{"formula": "(110)-oriented ZrV₄Ru₅ surface", "sg": "P4/mmm", "case": "6.3 Å film", "xc": "GAM", "DOS within ~0.2 eV of EF [states/eV per atom]": 1.122}
{"formula": "MgRh₂Ni", "sg": "I-4m2", "xc": "OFR2", "DOS within ~0.2 eV of EF [states/eV per atom]": 1.078, "average vF [10⁵ m/s]": 2.034}
{"formula": "SrCaPtAu", "sg": "F-43m", "case": "(110) surface, 5.1 Å film", "xc": "LDA", "remark": "doubtful", "DOS within ~0.2 eV of EF [states/eV per atom]": 0.429}
{"formula": "V4Fe5Al", "sg": "P4/mmm", "case": "(110) surface, 4.0 Å film", "xc": "r2SCAN+rVV10", "remark": "doubtful", "DOS within ~0.2 eV of EF [states/eV per atom]": 0.650, "electron spin polarization in an energy window around EF [%]": -15.48, "maximum atom-resolved spin moment [μ_B]": 2.644}
{"formula": "(10-11)-oriented α-titanium surface", "case": "19.8 Å film", "xc": "GGA-PBEsol", "DOS within ~0.2 eV of EF [states/eV per atom]": 1.379}
{"formula": "VTe4", "sg": "P4/nbm", "case": "sheet, 1 layer", "xc": "r²SCAN", "DOS within ~0.2 eV of EF [states/eV per atom]": 0.155, "maximum atom-resolved spin moment [μ_B]": 1.808}
{"formula": "LaRhPdSbAs", "sg": "P4/nmm", "case": "(100) surface, 17.9 Å film", "xc": "r²SCAN", "DOS within ~0.2 eV of EF [states/eV per atom]": 0.508}
{"formula": "Cu₈In", "sg": "I4/mmm", "xc": "GGA-PBEsol", "DOS within ~0.2 eV of EF [states/eV per atom]": 0.319}
{"formula": "(101)-oriented Hf₄CuGa surface", "sg": "P4/mcc", "case": "6.1 Å film", "xc": "HSE", "DOS within ~0.2 eV of EF [states/eV per atom]": 0.719}
{"formula": "(110)-oriented Hf₄MoPd surface", "sg": "P4/mmm", "case": "7.0 Å film", "xc": "r²SCAN", "DOS within ~0.2 eV of EF [states/eV per atom]": 0.981}
{"formula": "(110)-oriented MgAg₂TeSe₄ surface", "sg": "Imma", "case": "11.1 Å film", "xc": "GGA-PBEsol", "DOS within ~0.2 eV of EF [states/eV per atom]": 0.439}
{"formula": "(110)-oriented Mg₂YAg surface", "sg": "F-43m", "case": "9.9 Å film", "xc": "HSEsol+SOC", "DOS within ~0.2 eV of EF [states/eV per atom]": 0.544}
{"formula": "CoPt₄", "sg": "I4/m", "xc": "GGA-PBEsol", "DOS within ~0.2 eV of EF [states/eV per atom]": 1.344, "electron spin polarization in an energy window around EF [%]": -17.96, "G_VRH [GPa]": 96.35, "Young's modulus E in the Hill approximation [GPa]": 258.3, "elastic stiffness coefficient c11 [GPa]": 378.9, "elastic stiffness coefficient c12 [GPa]": 200.9}
{"formula": "Au2Ag6Sb", "case": "(010) film, about 13 Å thick (on the ordered crystal's own axes), with Cd for the outermost Ag", "xc": "GGA-PBEsol", "DOS within ~0.2 eV of EF [states/eV per atom]": 0.337}
{"formula": "Hf₂NiGeSi", "sg": "C2/m", "xc": "r2SCAN+rVV10", "DOS within ~0.2 eV of EF [states/eV per atom]": 0.497}
{"formula": "PdAuIn₂", "sg": "P4/mmm", "xc": "r2SCAN+SOC", "DOS within ~0.2 eV of EF [states/eV per atom]": 0.261, "average vF [10⁵ m/s]": 9.938}
{"formula": "La₂Pd₄InAl", "sg": "P-3m1", "xc": "HSE", "DOS within ~0.2 eV of EF [states/eV per atom]": 0.387}
{"formula": "(10-10)-oriented Y₃NiAl₃Ge₂ surface", "sg": "P-62m", "case": "6.0 Å film", "xc": "GGA-PBEsol", "DOS within ~0.2 eV of EF [states/eV per atom]": 0.406}
{"formula": "Ba3Ca", "sg": "P-6m2", "case": "(11-20) surface, 8.4 Å film", "xc": "r²SCAN", "remark": "doubtful: a label or description may not fit the structure that was computed", "DOS within ~0.2 eV of EF [states/eV per atom]": 1.519}
{"formula": "(110)-oriented RuRhAl₂ surface", "sg": "Fm-3m", "case": "4.2 Å film", "xc": "HSE", "remark": "doubtful", "DOS within ~0.2 eV of EF [states/eV per atom]": 0.464}
{"formula": "Nb₆WPd", "sg": "I4/mmm", "xc": "HSE", "DOS within ~0.2 eV of EF [states/eV per atom]": 0.582}
{"formula": "(10-10)-oriented TaW₆ surface", "sg": "R-3", "case": "3.4 Å film", "xc": "GGA-PBEsol", "DOS within ~0.2 eV of EF [states/eV per atom]": 1.186}
{"formula": "BaIr2Sn2", "sg": "P4/nmm", "case": "(100) surface, 9.1 Å film", "xc": "r2SCAN+D3(BJ)-ATM", "DOS within ~0.2 eV of EF [states/eV per atom]": 0.570}
{"formula": "(100)-oriented BaAg₃In surface", "sg": "I4mm", "case": "7.5 Å film", "xc": "r2SCAN+SOC", "DOS within ~0.2 eV of EF [states/eV per atom]": 0.576}
{"formula": "BaAuSn", "case": "(11-20) film, about 12 Å thick, with Pb for the outermost Sn", "xc": "HSE", "DOS within ~0.2 eV of EF [states/eV per atom]": 0.413}
{"formula": "IrRh2Al3", "sg": "P4/mmm", "xc": "r²SCAN", "DOS within ~0.2 eV of EF [states/eV per atom]": 0.252}
{"formula": "V₅MoMn₄", "sg": "P4/mmm", "xc": "HISS", "DOS within ~0.2 eV of EF [states/eV per atom]": 0.334}
{"formula": "(11-20)-oriented VPdS₂ surface", "sg": "P-6m2", "case": "6.1 Å film", "xc": "HSEsol", "DOS within ~0.2 eV of EF [states/eV per atom]": 0.319}
{"formula": "(100)-oriented TlCuF₃ surface", "sg": "I4/mcm", "case": "11.9 Å film", "xc": "LDA", "DOS within ~0.2 eV of EF [states/eV per atom]": 0.253}
{"formula": "Mg2Pd3Sn2", "sg": "R3m", "case": "(11-20) surface, 9.0 Å film", "xc": "optPBE-vdW", "DOS within ~0.2 eV of EF [states/eV per atom]": 0.432}
{"formula": "ScTiSi", "sg": "P4/nmm", "case": "(001) surface, 7.2 Å film", "xc": "r²SCAN", "DOS within ~0.2 eV of EF [states/eV per atom]": 0.708}
{"formula": "PtTe2", "sg": "P63mc", "case": "sheet, 4 layers", "xc": "SG4", "DOS within ~0.2 eV of EF [states/eV per atom]": 0.331}